r2SCAN+D3(BJ)-ATM gives CsKAg₂ZrS₄ (space group P2) (biaxially strained by +1.2% in the (010) plane) a V/N of 28.2 Å³/atom.
r2SCAN meta-GGA predicts that Li₂GeSe₂Te (space group Imm2) (biaxially strained by +3% in the (001) plane) has a strain energy of 6.239 meV atom⁻¹ and an average in-plane stress (tensile positive) of 1.261 GPa.
PET-OMAD-S (machine-learned potential) predicts that Nb₂RuAl₃ (space group R-3m) has a Hill-averaged shear modulus GH of 86.69 GPa, a VRH-averaged elastic modulus E of 220.6 GPa, an elastic modulus C11 of 266.4 GPa, an elastic modulus C12 of 94.26 GPa, an elastic modulus C13 of 117.5 GPa and an elastic modulus C33 of 262.9 GPa.
PET-OMat-S (machine-learned potential) predicts that Na2GeBr2Cl2 (space group Cmmm) (+3% uniaxial strain along [010]) has a V/N of 28.6 Å³/atom.